## CuO (space group No. 186), at 2.5 gigapascals
DFT (PBEsol) results
density of states within about 0.2 eV of the Fermi level: 1.059 states/eV per atom
mean Fermi velocity: 2.369 10⁵ m/s

## VSi (space group No. 62)
MACE-MPA-0 (machine-learned potential) results
remark: doubtful: it relaxed to a cell whose proportions differ from the given one's by over 8%
energy of formation: -0.42 eV/atom

## WVS4, 2D sheet, in-plane εxx = εyy = +0.8%
r2SCAN meta-GGA results
remark: without LO-TO splitting
top optical phonon: 417 cm-1

## YGe2NbO8 (space group No. 82), [100] axis strained uniaxially by -1%
DFT (PBEsol) results
energy relative to the unstrained cell: 0.909 meV/atom
uniaxial stress, positive in tension: -2.561 GPa